With DFT-HSE06, we obtain for Fe<sub>9</sub>Ti<sub>3</sub>O<sub>16</sub> (space group P-1) a computed band gap of 1.51 eV.

With DFT-r2SCAN, we obtain for W<sub>6</sub>Mn<sub>7</sub> (space group R-3m) an average partial charge on tungsten by Bader partitioning of 0.02 e and an average partial charge on manganese by Bader partitioning of -0.01 e.

Calculations on Y<sub>3</sub>Rh<sub>4</sub>Ga<sub>2</sub> (space group C2/m) with DFT-r2SCAN yield an interband part of Im ε(ω) at a photon energy of 3 eV of 13 and an interband part of Im ε(ω) at a photon energy of 5 eV of 6.9.

Calculations on Ba<sub>2</sub>ReO<sub>5</sub> (space group Pnma) with DFT-r2SCAN yield an energy separation to the next valence band of the same spin of 0.00 eV.

With DFT-HSE06, we obtain for RbLiNp<sub>2</sub>Se<sub>4</sub> (space group Cmcm) a computed smallest direct gap of 1.03 eV.

Calculations on La2Rh2Al (space group C2/c) with DFT-r2SCAN yield a mean atomic volume of 22.3 Å^3/atom.

With r²SCAN+rVV10, we obtain for Ba<sub>2</sub>SiTe<sub>4</sub> (space group Pnma) a number of electrons in occupied 5p states per Ba atom of 6.0, a normalized first moment of the occupied Ba 5p projected density of states about the VBM of -13.51 eV, a number of electrons in occupied 3p states per Si atom of 2.5, a number of electrons in occupied 5s states per Te atom of 1.8, a normalized first moment of the occupied Te 5s projected density of states about the VBM of -10.51 eV and a number of electrons in occupied 5p states per Te atom of 4.9.

Calculations on Cs<sub>4</sub>AtCl<sub>3</sub> (space group Cmmm) with r²SCAN+rVV10 shifted to the HSE06 gap yield a direct absorption onset at α = 1 μm⁻¹ of 4.95 eV, a computed absorption onset relative to the band gap of 0.26 eV, a direct absorption onset at α = 10 μm⁻¹ of 5.58 eV, a linear absorption coefficient (direct transitions, 589 nm) of 0.00 per μm and an ideal PCE at 0.5 μm absorber thickness (direct transitions only) of 0.0 %.